Calculated properties

rock-salt aluminum arsenide
functional: r2SCAN meta-GGA
unit cell dimension a: 5.258 Å

trigonal ordered Sc<sub>0.5</sub>Al<sub>0.5</sub>N [P3m1], (11-20) surface plane, film thickness 10.0 Å
functional: r2SCAN+rVV10
remark: doubtful: it includes the strain energy of another functional's geometry
E<sub>surf</sub>: 1.71 J/m²

LiMoC2 [R-3m], (11-20) surface, 7.7 Å film
functional: DFT-LDA
calculated bandgap energy: 0.00 eV

orthorhombic Na<sub>2</sub>Au<sub>3</sub> [Immm], (100) surface plane, film thickness 4.8 Å
functional: DFT (PBE)
vacuum work function: 4.46 eV

tetragonal CaN<sub>2</sub> (calcium diazenide) [I4/mmm]
functional: DFT (PBEsol)
density of states N(E) averaged over approximately E<sub>F</sub> ± 0.4 eV: 0.443 states/eV per atom

monoclinic Mg<sub>3</sub>Zn<sub>2</sub>HgO<sub>6</sub> [C2], (100) surface plane, film thickness 9.8 Å
functional: DFT (PBEsol)
E<sub>surf</sub>: 1.13 J/m²

ilmenite-type MgSnO3 [R-3], (0001) surface, 18.8 Å film
functional: revPBE+D3(BJ)
remark: doubtful: it includes the strain energy of another functional's geometry
E<sub>surf</sub>: 1.58 J/m²

orthorhombic TiTaSi<sub>4</sub> [F222], Zr-for-Ta substitution, dopant: Zr, 16.7%
functional: DFT (PBEsol)
unit cell dimension a: 4.807 Å
unit-cell parameter b: 8.267 Å
cell parameter along the c axis: 8.587 Å
avg. dopant–NN distance (10 neighbors): 2.717 Å
ΔV/V (per-atom volumes): 1.075 %